{"formula": "ZrB₂", "sg": "P6/mmm", "case": "Rh hopping between interstitial positions", "xc": "r2SCAN meta-GGA", "Rh magnetic moment in the lowest-energy configuration [μB]": 0, "defect-induced volume change upon relaxation, lowest-energy state [Å³]": 27.6, "shortest Rh-B distance in the lowest-energy state [Å]": 2.04, "shortest Rh-Zr distance in the lowest-energy state [Å]": 2.65}